First-principles data

Task: estimate the r2SCAN result for Y at the coincidence interface of Cu(111) with bcc Ta(110) (one solute atom per 0.78 nm², matched at 14:10 surface cells, rotated by 10.2°, Ta strained by 3.1% and -2.7%) (remark: not checked against measurements; an idealized interface, with no sites tried inside the Ta; the conductor would break within itself first).
Answer: ΔE_seg (free surface) for a solute moving from a bulk Cu substitutional site onto the Cu fracture surface, negative if bound -1.71 eV